Simulation summary

crystal & space group & case & method & incompressibility [GPa] \\
\hline
Cu$_{2}$MoSe$_{4}$ (copper molybdenum selenide) & I-42m & - & rev-vdW-DF2 & 29 \\
Hf$_{2}$OsIn intermetallic & P4/mmm & - & SG4 & 137 \\
TiPd$_{5}$Si (titanium palladium silicide) & P4/mmm & - & PET-OMat-S (machine-learned potential) & 171 \\
RbTl$_{3}$I$_{4}$ (rubidium thallium iodide) & Cmmm & - & hybrid DFT (HSE06) & 13 \\
RbZnSeH & R-3m & - & PET-OMAD-S (machine-learned potential) & 32 \\
MoCo$_{3}$Si$_{5}$ (molybdenum cobalt silicide) & I-4m2 & - & DFT (PBEsol) & 202 \\
Hg5Se4Te & R3m & - & Stillinger-Weber (force field) & 49 \\
Mo$_{2}$RuNiSi$_{2}$ (molybdenum ruthenium nickel silicide) & Ima2 & - & MACE-MPA-0 (machine-learned potential) & 204 \\
Sc$_{5}$Sb (scandium antimonide) & Cmmm & - & MACE-MPA-0 (machine-learned potential) & 58 \\
Sc$_{3}$Ni$_{4}$Zn$_{2}$ intermetallic & C2/m & - & DFT (r2SCAN) & 116 \\
Li$_{4}$Zn$_{3}$ intermetallic & R-3m & initial symmetry C2/m & WC & 51 \\
Hg$_{2}$Zn$_{3}$SSe$_{4}$ & R3m & - & PET-MAD-S 1.6 (machine-learned potential) & 56 \\